r2SCAN gives MgCdS2 (R3m) (-0.5% uniaxial strain along [0001]) an average strain perpendicular to the loading direction of 0.147 %. HSE06+D3 predicts that Zr2PtS6 (No. 164) (ε_[1-100] = +3%, uniaxial) has an average strain perpendicular to the loading direction of -0.636 %.